Relaxed structures from a DFT study of Al on Si's site next to Si on Hf's site in HfSiO4 (I41/amd)

They can include metastable forms and reference structures, such as a clean host or a free molecule. Learned potentials proposed many of the starting structures, and made any amorphous part.

A periodic cell (AlHf29O120Si30, charge -1), relaxed in HSE06:
180
Lattice="9.8859 3.2953 8.9375 3.2953 -9.8859 -8.9375 -3.2953 9.8859 -8.9375" pbc="T T T"
O -0.013 1.244 -15.945
Si -0.001 0.037 -14.87
O 1.219 -3.282 -14.457
O 1.208 0.068 -13.789
Hf 3.311 0.016 -13.396
Si -0.011 3.496 -13.404
O 3.299 -2.073 -12.995
O 3.284 2.099 -12.978
O -0.065 4.836 -12.426
O 0.003 2.301 -12.308
Si 3.3 -3.295 -11.939
Hf 0.007 0.076 -11.914
Si 3.29 3.311 -11.903
O 2.095 0.035 -11.506
O 4.536 0.015 -11.51
O 2.085 -3.287 -10.862
O 4.516 -3.298 -10.866
O 2.078 3.341 -10.828
O 4.509 3.298 -10.834
Si 3.293 -6.618 -10.44
Si 3.32 0.023 -10.444
Hf 6.6 3.293 -10.429
Hf -0.005 3.378 -10.363
O 6.626 -1.216 -10.023
O 0.008 1.235 -10.033
O 6.636 1.207 -10.024
O -0.001 5.285 -9.817
O 3.291 -7.817 -9.355
O 3.298 -5.388 -9.392
O 3.304 -1.2 -9.387
O 3.31 1.227 -9.358
O 3.274 5.385 -9.341
Hf 3.304 -3.296 -9.017
Si 0.004 0.026 -8.949
Si 6.62 -0.004 -8.944
Hf 3.295 3.311 -8.933
Si 0.018 6.591 -8.916
O 5.384 -3.297 -8.553
O 1.215 -3.286 -8.538
O 1.232 3.231 -8.481
O 5.38 3.29 -8.52
O 7.802 3.3 -8.516
O 5.377 -6.614 -7.869
O 1.22 0.017 -7.873
O 5.389 0.014 -7.882
O 7.811 -0.01 -7.852
O -1.179 6.589 -7.792
O 1.23 6.591 -7.813
Hf 3.298 -6.606 -7.473
Hf 3.308 0.01 -7.472
Si 6.578 -3.295 -7.447
Si 0.007 3.271 -7.424
Si 6.591 3.294 -7.443
Hf 3.285 6.586 -7.447
O 3.332 -4.514 -7.135
O 3.336 -2.077 -7.134
O 3.316 2.059 -7.021
O 9.881 2.106 -6.978
O 3.303 4.489 -7.014
O 6.541 -4.501 -6.367
O 6.544 -2.087 -6.369
O 6.595 2.086 -6.361
O 0.009 4.485 -6.352
O 6.587 4.508 -6.365
O -0.002 8.698 -6.356
O 0.006 2.065 -6.338
Si 3.325 -3.297 -6.112
Hf 0.002 -0.009 -5.959
Hf 6.603 -0.007 -5.961
Hf 0.001 6.593 -5.964
Hf 6.591 6.592 -5.965
Hf 6.586 -6.574 -5.947
Si 3.3 3.268 -5.948
O 2.088 -0.102 -5.561
O 8.673 6.692 -5.556
O 4.502 -6.478 -5.538
O 4.507 -0.104 -5.545
O 8.663 0.019 -5.531
O 2.091 6.577 -5.525
O 4.516 6.578 -5.542
O 2.052 -3.295 -5.081
O 4.381 -3.295 -4.878
O 8.644 -3.298 -4.852
O 2.092 3.238 -4.867
O 4.506 3.25 -4.864
O 2.084 9.886 -4.883
O 8.677 3.36 -4.85
Si 3.289 -0.197 -4.471
Si 9.88 0.033 -4.466
Hf -0.012 3.279 -4.463
Hf 6.593 3.299 -4.456
Si 3.307 6.56 -4.46
Hf 6.542 -3.29 -4.408
O 6.604 -5.375 -4.054
O 6.596 -1.202 -4.061
O 0.005 5.367 -4.055
O 6.604 7.801 -4.073
O 0.009 1.192 -4.046
O 6.571 1.22 -4.048
O 6.598 5.384 -4.047
Si 2.964 -3.294 -3.611
O 3.232 -1.536 -3.491
O 9.884 -5.383 -3.388
O 9.877 -1.183 -3.384
O 3.297 1.001 -3.376
O 9.881 1.257 -3.392
O 3.309 5.336 -3.392
O 3.318 7.779 -3.39
Hf 9.864 -3.287 -2.974
Si 0.007 -0.024 -2.973
Si 6.574 0.001 -2.978
Hf 3.297 3.224 -2.981
Si 6.603 6.602 -2.973
Hf 3.376 9.876 -2.98
O 1.494 -3.294 -2.773
O 5.465 9.881 -2.673
O 5.375 -3.295 -2.62
O 11.965 -3.311 -2.575
O 1.215 3.257 -2.575
O 5.38 3.285 -2.564
O 7.806 3.32 -2.56
O 7.8 -3.293 -2.539
O 1.219 -0.047 -1.899
O 5.364 -0.035 -1.9
O 7.792 0.013 -1.91
O 5.387 6.595 -1.902
O 7.814 6.63 -1.899
Si 6.531 -3.294 -1.507
Hf 9.874 0.022 -1.507
Si 6.592 3.306 -1.483
Hf 3.318 6.572 -1.492
Al 6.803 9.885 -1.539
Hf 3.284 -0.08 -1.427
O 9.888 -4.507 -1.078
O 9.891 -2.074 -1.078
O 3.302 2.064 -1.096
O 9.892 2.109 -1.088
O 3.291 4.483 -1.087
O 3.289 -1.989 -0.88
O 6.568 -2.086 -0.412
O 6.593 2.083 -0.421
O 6.586 4.514 -0.408
O 6.686 8.638 -0.338
O 6.681 11.132 -0.334
Si 9.882 -3.291 -0.006
Hf 6.576 -0.007 -0.01
Si 3.296 3.272 -0.009
Hf 6.599 6.636 0.032
Hf 6.597 13.135 0.026
O 8.667 0.006 0.384
O 4.515 0.065 0.449
O 4.504 6.582 0.425
O 2.074 0.082 0.455
O 8.672 6.514 0.457
O 8.673 -3.3 1.071
O 11.098 -3.296 1.068
O 4.502 3.293 1.075
O 8.678 3.314 1.067
Si 3.294 0.029 1.513
Si 9.874 0.001 1.461
Hf 6.589 3.307 1.482
Hf 6.625 9.89 1.461
O 6.581 -1.213 1.891
O 6.589 1.22 1.894
O 6.564 5.373 1.931
O 6.57 7.803 1.95
O 9.852 -1.216 2.532
O 9.852 1.213 2.534
O 3.296 1.234 2.599
Si 6.563 0.002 2.957
Si 6.56 6.585 3.006
O 5.376 3.296 3.395
O 7.804 3.291 3.391
O 7.787 -0.008 4.016
O 7.784 6.581 4.072
Hf 9.817 -0.005 4.432
Si 6.591 3.294 4.468
O 9.899 2.074 4.864
O 6.601 2.077 5.539
O 8.676 3.275 7.033

A periodic cell (AlHf29O120Si30, charge -2, net moment 1 μB), relaxed in HSE06:
180
Lattice="9.8859 3.2953 8.9375 3.2953 -9.8859 -8.9375 -3.2953 9.8859 -8.9375" pbc="T T T"
O -0.014 1.235 -15.946
Si -0.004 0.023 -14.875
O 1.221 -3.286 -14.458
O 1.206 0.035 -13.796
Hf 3.294 0.007 -13.405
Si -0.03 3.332 -13.419
O 3.297 -2.075 -12.992
O 3.278 2.079 -12.975
O -0.15 4.591 -12.368
O 0.005 2.15 -12.32
Si 3.298 -3.291 -11.925
Hf -0.001 0.032 -11.907
Si 3.288 3.3 -11.91
O -2.023 6.467 -11.664
O 2.078 0.008 -11.494
O 4.508 0.005 -11.503
O 2.084 -3.284 -10.849
O 4.509 -3.29 -10.845
O 2.066 3.329 -10.844
O 4.501 3.292 -10.832
Si 3.301 -6.601 -10.43
Si 3.299 0.01 -10.429
Hf -0.016 3.347 -10.381
Hf 6.596 3.292 -10.426
O 6.603 -1.214 -10.018
O -0.002 1.222 -10.015
O 6.598 1.21 -10.019
O -0.055 5.3 -9.888
O 3.302 -5.375 -9.374
O 3.297 -1.206 -9.359
O 3.293 1.223 -9.353
O 3.283 -7.799 -9.346
O 3.314 5.38 -9.336
Hf 3.293 -3.291 -8.959
Si -0.003 0.01 -8.94
Si 6.599 -0.001 -8.941
Hf 3.293 3.309 -8.934
Si -0.007 6.589 -8.942
Hf -3.279 9.852 -8.912
O 1.205 -3.285 -8.54
O 5.374 -3.292 -8.514
O 1.22 3.262 -8.499
O 5.378 3.29 -8.52
O 7.802 3.293 -8.518
O 5.377 -6.604 -7.862
O 1.213 0.006 -7.87
O 5.375 0.001 -7.876
O 7.798 0.015 -7.857
O -1.196 6.564 -7.807
O 1.217 6.561 -7.845
Hf 3.295 -6.594 -7.468
Hf 3.276 6.589 -7.462
Si 6.599 -3.3 -7.44
Hf 3.299 0.008 -7.446
Si 0.002 3.28 -7.431
Si 6.592 3.29 -7.446
O 3.268 -4.51 -7.092
O 3.261 -2.079 -7.063
O 3.309 2.087 -7.029
O 9.883 2.095 -6.982
O 3.297 4.507 -7.034
O 6.647 -4.535 -6.404
O 6.633 -2.069 -6.397
O 0.011 2.07 -6.352
O 6.589 2.084 -6.364
O 0 4.491 -6.357
O 6.59 4.507 -6.374
O -0.003 8.687 -6.373
Hf 6.595 -6.578 -5.955
Si 3.372 -3.304 -6.016
Hf 0.011 -0.002 -5.955
Hf 6.597 -0.016 -5.961
Si 3.299 3.299 -5.954
Hf -0.006 6.592 -5.975
Hf 6.577 6.583 -5.968
O 2.086 0.014 -5.569
O 4.504 -0.02 -5.556
O 8.658 6.595 -5.562
O 4.496 -6.532 -5.53
O 8.671 0.018 -5.535
O 2.078 6.586 -5.539
O 4.502 6.585 -5.549
O 4.626 -3.34 -5.065
O 2.149 -3.369 -4.912
O 2.082 3.306 -4.887
O 4.515 3.319 -4.887
O 8.671 3.332 -4.859
O 2.07 9.889 -4.89
O 8.675 -3.309 -4.842
Si 3.288 -0.006 -4.463
Si 9.884 0.017 -4.466
Hf 0.003 3.291 -4.462
Hf 6.586 3.294 -4.463
Si 3.291 6.583 -4.469
Hf 6.549 -3.296 -4.408
O 6.63 -5.398 -4.068
O 6.617 -1.194 -4.069
O 0.003 5.376 -4.05
O 6.593 5.374 -4.052
O 6.576 7.783 -4.082
O -0.001 1.201 -4.05
O 6.585 1.225 -4.046
O 9.892 -5.389 -3.388
O 3.219 -1.172 -3.375
O 9.895 -1.196 -3.386
O 9.881 1.234 -3.389
O 3.312 1.26 -3.448
O 3.296 5.376 -3.388
O 3.291 7.801 -3.401
Si 2.828 -3.58 -3.301
Hf 9.894 -3.295 -2.979
Si 6.589 0.002 -2.982
Hf 3.299 3.276 -2.971
Si 6.586 6.589 -2.977
Hf 3.321 9.882 -2.993
O 5.359 9.893 -2.679
O 5.491 -3.323 -2.62
O 11.979 -3.301 -2.569
O 1.215 3.287 -2.57
O 5.384 3.305 -2.564
O 7.806 3.309 -2.558
O 7.9 -3.288 -2.493
O 1.192 0.014 -1.887
O 5.385 0.001 -1.902
O 7.806 0.002 -1.909
O 5.37 6.596 -1.912
O 7.795 6.597 -1.897
Si 6.614 -3.299 -1.502
Hf 3.282 -0.094 -1.524
Hf 9.88 0.005 -1.496
Si 6.592 3.303 -1.484
Hf 3.302 6.583 -1.484
Al 6.624 9.87 -1.496
O 9.916 -4.515 -1.066
O 9.92 -2.072 -1.065
O 3.294 2.071 -1.097
O 9.882 2.092 -1.077
O 3.29 4.501 -1.065
O 3.255 -1.972 -0.867
O 6.596 -2.088 -0.406
O 6.604 2.083 -0.421
O 6.584 4.507 -0.405
O 6.601 8.623 -0.313
O 6.634 11.136 -0.327
Si 9.892 -3.294 -0.004
Hf 6.566 -0.007 -0.013
Si 3.293 3.266 -0.008
Hf 6.585 6.621 0.036
O 8.665 0.004 0.41
O 4.524 0.051 0.441
O 8.667 6.526 0.448
O 4.5 6.583 0.4
O 2.061 0.078 0.453
O 8.677 -3.296 1.07
O 11.098 -3.293 1.077
O 4.508 3.266 1.068
O 8.676 3.297 1.079
Si 3.293 0.02 1.488
Si 9.883 0 1.475
Hf 6.585 3.298 1.482
Hf 6.609 9.886 1.474
O 6.564 -1.216 1.891
O 6.583 1.219 1.89
O 6.571 5.366 1.928
O 6.58 7.795 1.957
O 9.879 -1.214 2.55
O 3.295 1.22 2.589
O 9.899 1.206 2.56
Si 6.555 0.002 2.952
Si 6.575 6.576 3.009
O 5.383 3.281 3.388
O 7.809 3.285 3.397
O 7.781 -0.005 3.999
O 7.81 6.57 4.062
Hf 9.813 -0.01 4.449
Si 6.592 3.291 4.467
O 9.907 2.074 4.876
O 6.579 2.076 5.537
Si 9.884 3.282 5.964
O 8.66 3.27 7.024

A periodic cell (AlHf29O120Si30, charge -3), relaxed in HSE06:
180
Lattice="9.8859 3.2953 8.9375 3.2953 -9.8859 -8.9375 -3.2953 9.8859 -8.9375" pbc="T T T"
O -0.013 1.223 -15.943
Si -0.002 0.007 -14.876
O 1.223 -3.291 -14.454
O 1.214 -0.005 -13.807
Hf 3.294 0.006 -13.405
Si -0.034 3.272 -13.406
O 3.302 -2.077 -12.99
O 3.28 2.078 -12.973
O 0.02 2.038 -12.363
O -0.177 4.44 -12.305
Si 3.299 -3.292 -11.921
Hf 0 0.006 -11.905
Si 3.288 3.303 -11.912
O -2.096 6.447 -11.677
O 2.08 -0.004 -11.494
O 4.505 0.008 -11.507
O 2.085 -3.285 -10.847
O 4.511 -3.291 -10.844
O 2.072 3.316 -10.841
O 4.504 3.301 -10.837
Si 3.309 -6.599 -10.427
Si 3.301 0.008 -10.43
Hf -0.026 3.349 -10.417
Hf 6.598 3.293 -10.427
O 6.596 -1.21 -10.015
O -0.003 1.216 -10.022
O 6.585 1.218 -10.018
O -0.057 5.261 -9.804
O 3.307 -5.373 -9.374
O 3.3 -1.207 -9.363
O 3.298 1.22 -9.353
O 3.287 -7.798 -9.343
O 3.319 5.382 -9.335
Hf 3.293 -3.293 -8.943
Si -0.004 0.013 -8.941
Si 6.595 0.005 -8.944
Hf 3.286 3.309 -8.935
Si -0.004 6.591 -8.927
Hf -3.278 9.851 -8.91
O 1.202 -3.286 -8.539
O 5.378 -3.286 -8.513
O 1.229 3.242 -8.492
O 5.378 3.296 -8.523
O 7.803 3.286 -8.519
O 5.38 -6.602 -7.861
O 1.212 0.009 -7.873
O 5.374 0 -7.877
O 7.798 0.029 -7.863
O -1.197 6.579 -7.794
O 1.222 6.574 -7.833
Hf 3.296 -6.59 -7.455
Hf 3.282 6.593 -7.463
Si 6.605 -3.298 -7.442
Hf 3.298 0.002 -7.448
Si 0.002 3.277 -7.439
Si 6.591 3.29 -7.449
O 3.266 -4.511 -7.097
O 3.252 -2.077 -7.073
O 3.318 2.094 -7.025
O 9.884 2.086 -6.99
O 3.295 4.515 -7.044
O 6.673 -4.543 -6.421
O 6.668 -2.057 -6.415
O 6.582 2.084 -6.368
O -0.004 4.493 -6.366
O 6.598 4.507 -6.379
O 0.005 8.688 -6.371
O 0.014 2.073 -6.348
Hf 6.589 -6.577 -5.955
Si 3.332 -3.303 -6
Hf 0.012 -0.004 -5.955
Hf 6.598 -0.015 -5.966
Si 3.302 3.314 -5.958
Hf -0.004 6.592 -5.972
Hf 6.586 6.586 -5.969
O 2.088 0.044 -5.577
O 4.507 0.002 -5.565
O 4.501 6.583 -5.555
O 8.661 6.56 -5.569
O 4.493 -6.554 -5.531
O 8.673 0.016 -5.536
O 2.079 6.59 -5.537
O 4.668 -3.317 -5.162
O 2.081 -3.366 -4.977
O 2.081 3.344 -4.898
O 8.667 3.294 -4.869
O 4.523 3.36 -4.899
O 2.072 9.896 -4.899
O 8.675 -3.311 -4.838
Si 9.885 0.005 -4.466
Si 3.293 0.072 -4.473
Hf 0.01 3.292 -4.469
Hf 6.589 3.293 -4.468
Si 3.294 6.596 -4.472
Hf 6.529 -3.293 -4.424
O 6.628 -5.398 -4.074
O 6.618 -1.19 -4.076
O 6.598 5.364 -4.051
O 6.559 7.765 -4.091
O 0.006 1.209 -4.045
O 6.579 1.225 -4.046
O 0.003 5.376 -4.05
O 3.324 1.358 -3.497
O 9.898 -5.388 -3.39
O 9.901 -1.207 -3.388
O 3.224 -1.043 -3.351
O 9.88 1.214 -3.385
O 3.297 5.395 -3.386
O 3.286 7.811 -3.406
Si 2.896 -3.479 -3.143
Hf 9.913 -3.298 -2.981
Si 0.003 -0.01 -2.973
Si 6.588 0.001 -2.984
Hf 3.302 3.314 -2.97
Si 6.581 6.583 -2.979
Hf 3.322 9.889 -3.005
O 5.32 9.901 -2.667
O 5.563 -3.307 -2.628
O 11.992 -3.302 -2.571
O 1.222 3.297 -2.569
O 5.385 3.314 -2.564
O 7.805 3.297 -2.558
O 7.963 -3.291 -2.452
O 1.191 0.028 -1.879
O 5.39 0.011 -1.896
O 7.809 -0.006 -1.914
O 5.36 6.598 -1.919
O 7.773 6.564 -1.882
Si 6.661 -3.296 -1.496
Hf 3.285 -0.082 -1.517
Hf 9.883 -0.002 -1.492
Si 6.593 3.301 -1.485
Hf 3.301 6.597 -1.481
Al 6.59 9.867 -1.498
O 9.947 -4.522 -1.06
O 9.946 -2.072 -1.059
O 3.294 2.08 -1.099
O 9.881 2.083 -1.067
O 3.292 4.512 -1.056
O 3.258 -1.952 -0.829
O 6.612 -2.085 -0.4
O 6.608 2.081 -0.422
O 6.575 4.501 -0.402
O 6.591 8.622 -0.307
O 6.631 11.135 -0.329
Si 9.905 -3.297 -0.004
Hf 6.571 -0.005 -0.011
Si 3.295 3.27 -0.007
Hf 6.589 6.617 0.035
O 8.665 0.001 0.403
O 4.502 6.585 0.392
O 2.061 0.088 0.464
O 4.532 0.066 0.453
O 8.658 6.504 0.456
O 8.683 -3.304 1.062
O 11.105 -3.293 1.08
O 4.511 3.257 1.066
O 8.673 3.305 1.077
Si 3.297 0.023 1.492
Si 9.879 0.001 1.478
Hf 6.585 3.299 1.482
Hf 6.61 9.884 1.471
O 6.57 -1.212 1.893
O 6.595 1.222 1.89
O 6.563 5.364 1.93
O 6.582 7.794 1.961
O 9.859 -1.224 2.536
O 9.88 1.218 2.545
O 3.294 1.222 2.595
Si 6.569 0.006 2.954
Si 6.572 6.574 3.011
O 5.383 3.279 3.388
O 7.808 3.294 3.395
O 7.789 -0.001 4.001
O 7.815 6.567 4.056
Hf 9.862 -0.018 4.458
Si 6.592 3.294 4.465
O 9.907 2.085 4.871
O 6.574 2.083 5.535
O 8.661 3.269 7.022

A periodic cell (AlHf29O120Si30, charge -1), relaxed in DD-r2SCAN (26.9% exact exchange):
180
Lattice="9.8282 3.2761 8.9057 3.2761 -9.8282 -8.9057 -3.2761 9.8282 -8.9057" pbc="T T T"
O -0.014 1.235 -15.886
Si -0.001 0.034 -14.819
O 1.213 -3.265 -14.403
O 1.203 0.065 -13.747
Si -0.01 3.47 -13.356
Hf 3.292 0.013 -13.35
O 3.279 -2.062 -12.946
O 3.266 2.082 -12.93
O -0.058 4.803 -12.383
O 0.003 2.277 -12.27
Si 3.28 -3.278 -11.898
Hf 0.008 0.076 -11.874
Si 3.271 3.289 -11.863
O 2.082 0.032 -11.463
O 4.513 0.013 -11.466
O 2.071 -3.27 -10.829
O 4.491 -3.281 -10.832
O 2.064 3.317 -10.796
O 4.484 3.277 -10.801
Si 3.27 -6.581 -10.404
Si 3.302 0.02 -10.408
Hf 6.561 3.271 -10.393
Hf -0.005 3.353 -10.33
O 6.588 -1.214 -9.984
O 0.008 1.228 -9.994
O 6.597 1.199 -9.985
O -0.001 5.252 -9.782
O 3.277 -5.356 -9.363
O 3.285 -1.197 -9.358
O 3.27 -7.774 -9.327
O 3.291 1.219 -9.33
O 3.247 5.35 -9.314
Hf 3.283 -3.278 -8.984
Si 0.004 0.024 -8.917
Si 6.582 -0.006 -8.914
Hf 3.275 3.289 -8.903
Si 0.016 6.551 -8.886
O 1.21 -3.269 -8.505
O 5.349 -3.28 -8.519
O 5.346 3.269 -8.487
O 7.757 3.28 -8.484
O 1.225 3.21 -8.448
O 5.356 0.011 -7.859
O 5.343 -6.578 -7.846
O 1.214 0.015 -7.849
O 7.766 -0.012 -7.828
O -1.174 6.549 -7.77
O 1.223 6.55 -7.79
Hf 3.277 -6.569 -7.447
Si 6.538 -3.278 -7.423
Hf 3.289 0.008 -7.446
Si 0.005 3.25 -7.399
Si 6.552 3.273 -7.418
Hf 3.265 6.545 -7.423
O 3.31 -4.491 -7.103
O 3.315 -2.066 -7.102
O 3.296 2.044 -6.994
O 9.822 2.089 -6.951
O 3.283 4.463 -6.987
O 6.504 -2.075 -6.351
O 6.501 -4.479 -6.349
O 0.004 2.05 -6.321
O 6.556 2.07 -6.345
O 0.008 4.459 -6.335
O 6.547 4.481 -6.348
O -0.001 8.643 -6.339
Si 3.303 -3.279 -6.087
Hf 6.548 -6.539 -5.928
Hf 0.003 -0.011 -5.939
Hf 6.564 -0.008 -5.941
Si 3.279 3.247 -5.928
Hf 0 6.552 -5.944
Hf 6.552 6.552 -5.944
O 4.477 -6.444 -5.515
O 2.075 -0.104 -5.537
O 4.483 -0.104 -5.522
O 8.611 0.017 -5.508
O 2.076 6.536 -5.503
O 4.491 6.538 -5.52
O 8.621 6.651 -5.532
O 2.046 -3.278 -5.055
O 4.359 -3.278 -4.865
O 2.076 3.218 -4.856
O 4.481 3.229 -4.852
O 2.072 9.826 -4.871
O 8.588 -3.28 -4.84
O 8.624 3.339 -4.838
Si 3.272 -0.194 -4.455
Si 9.822 0.031 -4.451
Hf 6.498 -3.273 -4.397
Hf -0.014 3.259 -4.449
Hf 6.554 3.278 -4.442
Si 3.287 6.519 -4.446
O 6.568 7.755 -4.056
O 6.564 -5.344 -4.037
O 6.556 -1.199 -4.044
O 0.008 1.186 -4.029
O 6.534 1.212 -4.031
O 0.004 5.332 -4.038
O 6.559 5.349 -4.031
Si 2.962 -3.276 -3.588
O 3.221 -1.526 -3.48
O 9.824 -5.351 -3.382
O 9.817 -1.18 -3.378
O 3.278 1.001 -3.37
O 9.823 1.25 -3.386
O 3.289 5.301 -3.386
O 3.298 7.733 -3.383
Hf 9.8 -3.269 -2.964
Si 6.536 -0.001 -2.969
Hf 3.276 3.201 -2.973
Si 6.565 6.561 -2.964
Hf 3.358 9.816 -2.97
O 1.498 -3.277 -2.755
O 5.437 9.822 -2.66
O 5.322 -3.278 -2.609
O 11.889 -3.293 -2.562
O 1.206 3.236 -2.563
O 5.346 3.264 -2.553
O 7.742 -3.275 -2.529
O 7.762 3.299 -2.548
O 1.214 -0.046 -1.899
O 5.331 -0.035 -1.9
O 7.748 0.011 -1.908
O 5.354 6.554 -1.9
O 7.771 6.587 -1.899
Si 6.477 -3.277 -1.505
Hf 9.817 0.021 -1.503
Si 6.553 3.285 -1.479
Hf 3.297 6.531 -1.489
Al 6.77 9.825 -1.535
Hf 3.266 -0.079 -1.426
O 9.825 -4.483 -1.073
O 9.828 -2.061 -1.072
O 3.282 2.048 -1.089
O 9.835 2.093 -1.081
O 3.27 4.457 -1.081
O 3.27 -1.979 -0.877
O 6.521 -2.074 -0.418
O 6.554 2.068 -0.424
O 6.547 4.487 -0.412
O 6.648 8.584 -0.342
O 6.643 11.067 -0.339
Si 9.822 -3.273 -0.008
Hf 6.538 -0.009 -0.011
Si 3.275 3.251 -0.01
Hf 6.559 6.593 0.03
Hf 6.558 13.058 0.024
O 8.615 0.004 0.387
O 4.49 0.062 0.45
O 4.478 6.54 0.426
O 2.06 0.08 0.455
O 8.619 6.474 0.457
O 8.618 -3.282 1.062
O 11.033 -3.279 1.058
O 4.477 3.272 1.066
O 8.626 3.293 1.059
Si 3.275 0.026 1.506
Si 9.818 -0.001 1.455
Hf 6.55 3.285 1.476
Hf 6.585 9.831 1.453
O 6.544 -1.21 1.887
O 6.552 1.212 1.891
O 6.524 5.338 1.928
O 6.53 7.758 1.945
O 9.799 -1.212 2.519
O 9.799 1.206 2.522
O 3.278 1.226 2.584
Si 6.528 0 2.947
Si 6.519 6.546 2.994
O 5.343 3.274 3.386
O 7.76 3.27 3.383
O 7.746 -0.01 3.997
O 7.737 6.541 4.053
Hf 9.766 -0.007 4.418
Si 6.553 3.273 4.451
O 9.844 2.058 4.85
O 6.563 2.061 5.515
Si 9.835 3.251 5.942
O 8.623 3.256 7.002

A periodic cell (AlHf29O120Si30, charge -2, net moment 1 μB), relaxed in DD-r2SCAN (26.9% exact exchange):
180
Lattice="9.8282 3.2761 8.9057 3.2761 -9.8282 -8.9057 -3.2761 9.8282 -8.9057" pbc="T T T"
O -0.014 1.228 -15.886
Si -0.004 0.021 -14.824
O 1.216 -3.268 -14.403
O 1.201 0.033 -13.753
Hf 3.275 0.004 -13.359
Si -0.029 3.312 -13.371
O 3.279 -2.063 -12.943
O 3.26 2.063 -12.926
O 0.006 2.134 -12.281
O -0.15 4.565 -12.328
Si 3.279 -3.274 -11.884
Hf 0 0.03 -11.867
Si 3.27 3.28 -11.869
O -2.008 6.427 -11.617
O 2.065 0.005 -11.451
O 4.484 0.003 -11.46
O 2.071 -3.266 -10.816
O 4.485 -3.273 -10.811
O 2.053 3.308 -10.811
O 4.476 3.271 -10.799
Si 3.281 -6.564 -10.394
Si 3.28 0.008 -10.393
Hf 6.558 3.271 -10.39
Hf -0.015 3.322 -10.346
O 6.564 -1.211 -9.979
O -0.002 1.214 -9.978
O 6.559 1.203 -9.981
O -0.055 5.264 -9.848
O 3.262 -7.756 -9.318
O 3.283 -5.343 -9.346
O 3.279 -1.202 -9.331
O 3.274 1.216 -9.325
O 3.294 5.345 -9.308
Hf 3.273 -3.274 -8.928
Si -0.002 0.008 -8.909
Si 6.561 -0.003 -8.91
Hf 3.274 3.288 -8.903
Si -0.007 6.548 -8.911
Hf -3.261 9.795 -8.882
O 1.199 -3.268 -8.509
O 5.34 -3.274 -8.478
O 1.215 3.239 -8.466
O 5.345 3.269 -8.487
O 7.758 3.273 -8.485
O 5.342 -0.001 -7.853
O 5.344 -6.568 -7.839
O 1.208 0.005 -7.847
O 7.754 0.014 -7.834
O -1.191 6.523 -7.783
O 1.211 6.52 -7.822
Hf 3.275 -6.556 -7.442
Si 6.562 -3.283 -7.415
Hf 3.28 0.006 -7.42
Si 0.002 3.258 -7.406
Si 6.553 3.269 -7.421
Hf 3.258 6.549 -7.437
O 3.243 -4.486 -7.063
O 3.237 -2.067 -7.035
O 3.291 2.071 -7.001
O 9.826 2.079 -6.955
O 3.278 4.481 -7.006
O 6.613 -4.512 -6.386
O 6.598 -2.057 -6.379
O 6.552 4.481 -6.357
O -0.003 8.633 -6.356
O 0.011 2.055 -6.334
O 6.551 2.069 -6.347
O 0 4.464 -6.339
Si 3.349 -3.285 -5.996
Hf -0.005 6.551 -5.956
Hf 6.558 -6.542 -5.934
Hf 0.012 -0.003 -5.935
Hf 6.559 -0.017 -5.941
Si 3.28 3.278 -5.934
Hf 6.54 6.543 -5.948
O 4.473 -6.493 -5.506
O 2.073 0.013 -5.547
O 4.48 -0.024 -5.533
O 8.62 0.017 -5.513
O 2.065 6.545 -5.517
O 4.478 6.545 -5.526
O 8.607 6.555 -5.539
O 4.604 -3.323 -5.062
O 2.138 -3.351 -4.892
O 2.069 3.284 -4.874
O 4.491 3.299 -4.875
O 2.058 9.83 -4.878
O 8.622 -3.291 -4.829
O 8.619 3.311 -4.847
Si 9.827 0.015 -4.451
Si 3.272 6.543 -4.454
Hf 6.512 -3.278 -4.394
Si 3.269 -0.01 -4.448
Hf 0.003 3.27 -4.448
Hf 6.548 3.273 -4.449
O 6.594 -5.367 -4.052
O 6.58 -1.19 -4.052
O 6.541 7.738 -4.065
O -0.001 1.194 -4.033
O 6.547 1.218 -4.029
O 0.004 5.341 -4.033
O 6.555 5.339 -4.035
O 9.834 -5.357 -3.382
O 3.196 -1.17 -3.368
O 9.837 -1.193 -3.38
O 3.295 1.25 -3.441
O 9.823 1.227 -3.383
O 3.276 5.34 -3.381
O 3.272 7.755 -3.394
Si 2.809 -3.564 -3.288
Hf 9.836 -3.277 -2.97
Si 6.551 0 -2.973
Hf 3.28 3.255 -2.962
Si 6.549 6.549 -2.968
Hf 3.301 9.823 -2.983
O 5.328 9.834 -2.668
O 5.456 -3.308 -2.61
O 11.907 -3.283 -2.558
O 1.21 3.266 -2.558
O 5.351 3.284 -2.553
O 7.853 -3.27 -2.481
O 7.762 3.289 -2.547
O 1.187 0.017 -1.884
O 5.352 0 -1.901
O 7.762 0 -1.907
O 5.337 6.555 -1.911
O 7.752 6.555 -1.896
Si 6.571 -3.282 -1.498
Hf 3.264 -0.093 -1.521
Hf 9.822 0.004 -1.492
Si 6.554 3.282 -1.48
Hf 3.283 6.543 -1.48
Al 6.587 9.812 -1.492
O 9.857 -4.492 -1.06
O 9.862 -2.06 -1.059
O 3.274 2.055 -1.092
O 9.824 2.076 -1.07
O 3.27 4.474 -1.059
O 3.235 -1.962 -0.861
O 6.555 -2.076 -0.41
O 6.567 2.068 -0.425
O 6.545 4.481 -0.409
O 6.562 8.57 -0.317
O 6.596 11.071 -0.331
Si 9.834 -3.277 -0.005
Hf 6.529 -0.008 -0.015
Si 3.274 3.244 -0.01
Hf 6.548 6.579 0.034
O 8.613 0.002 0.413
O 4.498 0.051 0.441
O 4.475 6.542 0.399
O 8.615 6.484 0.45
O 2.048 0.078 0.453
O 8.624 -3.277 1.062
O 11.035 -3.276 1.068
O 4.484 3.243 1.058
O 8.624 3.276 1.07
Si 3.274 0.019 1.481
Si 9.826 -0.002 1.469
Hf 6.547 3.277 1.476
Hf 6.57 9.827 1.467
O 6.526 -1.213 1.887
O 6.546 1.211 1.886
O 6.532 5.331 1.924
O 6.541 7.75 1.953
O 9.825 -1.21 2.536
O 9.844 1.199 2.546
O 3.277 1.213 2.575
Si 6.518 0 2.94
Si 6.536 6.536 2.997
O 5.351 3.259 3.378
O 7.766 3.264 3.388
O 7.739 -0.007 3.98
O 7.765 6.53 4.042
Hf 9.759 -0.01 4.433
Si 6.554 3.27 4.45
O 9.852 2.059 4.862
O 6.54 2.061 5.512
Si 9.827 3.262 5.942
O 8.608 3.25 6.993
